Simulation summary

compound  space group  system  method  calculated E_g (direct) [eV]
ordered In0.25Ga0.75P  Pm, monoclinic  at 6 GPa  HSE  2.005